Computed values

transition-state theory on RPBE with r²SCAN+rVV10's prefactor run on isolated Au adatom on Ag(110) (remark: the same calculation in r2SCAN+rVV10 missed its lab check on barriers) finished: single-path hopping rate in the second most favorable direction at 25 °C = 2.3 s⁻¹, single-path hopping rate in the second most favorable direction at 100 °C = 580 s⁻¹, single-path hopping rate in the second most favorable direction at 250 °C = 310000 s⁻¹, single-path hopping rate in the second most favorable direction at 400 °C = 1e+07 s⁻¹
transition-state theory on RPBE with r²SCAN+rVV10's prefactor run on isolated Ti adatom on Al(110) (remark: the same calculation in r2SCAN+rVV10 missed its lab check on barriers; the adatom is metastable, as it's lower once it enters or rearranges the surface) finished: single-path hopping rate in the second most favorable direction at 25 °C = 1.2e-14 s⁻¹, single-path hopping rate in the second most favorable direction at 100 °C = 2.8e-09 s⁻¹, single-path hopping rate in the second most favorable direction at 250 °C = 0.0038 s⁻¹, single-path hopping rate in the second most favorable direction at 400 °C = 9.7 s⁻¹